DFT results

According to r²SCAN+rVV10, HNEt2 adsorbed on bare W(110) (not dissociated, surface concentration 0.88E14 cm-2) has a shortest N(adsorbate)-W(surface) bond length of 2.32 angstrom, a largest C-N bond length change upon adsorption of 0.039 angstrom and a largest C-H bond length change upon adsorption of -0.014 angstrom.